When holes in GeO3Sr in No. 15 is calculated with HSE06 + spin-orbit coupling, the Seebeck coefficient at 900 K (doping 1e+18 per cm³) is 802 μV/K, the Seebeck coefficient at 900 K (doping 1e+19 per cm³) is 604 μV/K, the Seebeck coefficient at 900 K (doping 1e+20 per cm³) is 406 μV/K and the Seebeck coefficient at 900 K (doping 1e+21 per cm³) is 208 μV/K.